DFT results

* low quartz (SiO₂), Naᵢ center, q = 0, S = 1/2, approximately C1 symmetry: DD-PBE0 on HSE06 geometries (remark: this charge is never the stable one) total sodium spin population 0.00 electrons, total oxygen spin population 0.40 electrons, total silicon spin population 0.60 electrons